Computed values

HSE06 gives CaLiSb (I4/mmm) an elastic constant C44 of 10.94 GPa, a Poisson's ratio from the Hill-averaged bulk and shear moduli of 0.270, a longitudinal sound velocity vl (polycrystalline) of 4.175 km/s, a vt (polycrystal) of 2.345 km/s and a θD from the mean sound velocity of 261.1 K. SevenNet-l3i5 (machine-learned potential) gives Mn2Bi (P4/nmm) (remark: not the ground state) an elastic constant C44 of 33.18 GPa, a Poisson's ratio from the Hill-averaged bulk and shear moduli of 0.128, a longitudinal sound velocity vl (polycrystalline) of 3.015 km/s, a vt (polycrystal) of 1.969 km/s and a θD from the mean sound velocity of 241.8 K. EAM (force field) gives ZrTiFeAl3 (R3m) (remark: doubtful: it relaxed to a cell whose proportions differ from the given one's by over 8%) an elastic constant C44 of 36.10 GPa, a Poisson's ratio from the Hill-averaged bulk and shear moduli of 0.343, a longitudinal sound velocity vl (polycrystalline) of 6.029 km/s, a vt (polycrystal) of 2.950 km/s and a θD from the mean sound velocity of 388.0 K. PET-OMAD-S (machine-learned potential) predicts that CuSiBiS (R3m) has an elastic constant C44 of 12.91 GPa, a Poisson's ratio from the Hill-averaged bulk and shear moduli of 0.323, a longitudinal sound velocity vl (polycrystalline) of 3.728 km/s, a vt (polycrystal) of 1.907 km/s and a θD from the mean sound velocity of 225.5 K.